First-principles data

Task: estimate the r²SCAN result for CuAu-ordered Ga2AsSb in P-4m2.
Answer: bulk modulus 61 GPa

Q: What does EAM (force field) give for L10 NiCu in P4/mmm, #123?
A: The bulk modulus is 145 GPa.

Task: estimate the PET-OMat-S (machine-learned potential) result for K2BiSbTe4 in C2/m.
Answer: bulk modulus 25 GPa

Task: estimate the MACE-MPA-0 (machine-learned potential) result for Co2PtNiSi4 in Pm, #6.
Answer: bulk modulus 184 GPa

Q: What does PET-OMat-S (machine-learned potential) give for RhCo in Pm, #6?
A: The bulk modulus is 154 GPa.

Task: estimate the PET-OMAD-S+D3(BJ) (machine-learned potential) result for ordered AlSe0.5S0.5 in R3m, #160.
Answer: bulk modulus 38 GPa

Q: What does GGA-PBE give for YLuAl2O6 in P-3m1, #164?
A: The bulk modulus is 176 GPa.

Task: estimate the rigid-ion Morse (force field) result for ordered Sn0.5Si0.5O2 in P-3m1, #164.
Answer: bulk modulus 92 GPa

Task: estimate the GGA-PBEsol result for InBAsP in Pmn21, #31.
Answer: bulk modulus 90 GPa

Q: What does GGA-PBE give for ordered In0.5Ga0.5N in P-4m2, #115?
A: The bulk modulus is 142 GPa.

Q: What does PET-OMat-S+D3(BJ) (machine-learned potential) give for SnSSe in P-3m1, #164?
A: The bulk modulus is 28 GPa.

Task: estimate the GGA-PBEsol result for SrCaZr2O6 in Fm-3m, #225.
Answer: bulk modulus 166 GPa

Task: estimate the PET-OMat-S (machine-learned potential) result for CoPdGeSi in Pmm2.
Answer: bulk modulus 156 GPa

Q: What does GGA-PBE give for Na3As-type sodium antimonide (in the Na3Bi lattice)?
A: The bulk modulus is 15 GPa.

Task: estimate the GGA-PBE result for Pb3S2Se in P-3m1, #164.
Answer: bulk modulus 51 GPa

Task: estimate the MACE-MPA-0 (machine-learned potential) result for Pt4Pd3NiSi8 in Pm.
Answer: bulk modulus 169 GPa